bixbyite In2O3 [Ia-3], Cu on In's site, charge +1, spin 3/2, on the In site with 6 O at a mean 2.18 Å, about C1 symmetry, nucleus: In with 6 O at 2.11 to 2.26 Å, 3.97 Å from the atom with the most spin by PBEsol on HSE06 geometries (remark: the ground state is unsure; not a gapped ground state in this method; the isotropic part lacks core polarization) → ¹¹⁵In isotropic hyperfine constant -34.8 MHz, axial component of the ¹¹⁵In hyperfine tensor, (A∥ − a_iso)/2 -0.62 MHz
InGaZnO4 [P2/m], vacancy of In, Ga and Zn ordered in rows, charge 0, spin 1/2, on the In site with 6 O at a mean 2.19 Å, about C1 symmetry, nucleus: In with 6 O at 2.08 to 2.39 Å, 3.13 Å from the atom with the most spin by HSE06 (remark: the state is in doubt; the isotropic part lacks core polarization) → ¹¹⁵In isotropic hyperfine constant -21.1 MHz, axial component of the ¹¹⁵In hyperfine tensor, (A∥ − a_iso)/2 -0.29 MHz
α-aluminum oxide, point defect In_{Al}, charge -1, spin 1/2, about C3 symmetry, nucleus: In with 6 O at 2.10 to 2.34 Å, part of the defect and with the most spin by PBEsol on HSE06 geometries (remark: this charge is never the stable one; the isotropic part lacks core polarization) → ¹¹⁵In isotropic hyperfine constant 9793 MHz, axial component of the ¹¹⁵In hyperfine tensor, (A∥ − a_iso)/2 19.3 MHz
silicon, (In_{Si}–V_{Si}) defect complex, charge -2, spin 1/2, about C2h symmetry, nucleus: In with 6 Si at 2.81 to 2.83 Å, part of the defect, 2.83 Å from the atom with the most spin by HSE06 (remark: the isotropic part lacks core polarization) → ¹¹⁵In isotropic hyperfine constant -340 MHz, axial component of the ¹¹⁵In hyperfine tensor, (A∥ − a_iso)/2 5.87 MHz
baddeleyite-type hafnia, (In_{Hf}–V_{O}) defect complex, charge +2, spin 1/2, on the O site with 3 Hf at a mean 2.08 Å, about C1 symmetry, nucleus: In with 6 O at 2.09 to 2.22 Å, part of the defect, 2.2 Å from the atom with the most spin by PBEsol on HSE06 geometries (remark: the isotropic part lacks core polarization) → ¹¹⁵In isotropic hyperfine constant -99.9 MHz, axial component of the ¹¹⁵In hyperfine tensor, (A∥ − a_iso)/2 1.69 MHz
indium phosphide, point defect V_{In}, charge -2, spin 1/2, about C3v symmetry, nucleus: In with 4 P at 2.55 to 2.58 Å, 2.56 Å from the atom with the most spin, mean of 3 alike by r2SCAN on HSE06 geometries (remark: the isotropic part lacks core polarization; in a test radical the isotropic part was over 25% off the all-electron value) → ¹¹⁵In isotropic hyperfine constant -81.4 MHz, axial component of the ¹¹⁵In hyperfine tensor, (A∥ − a_iso)/2 -1.83 MHz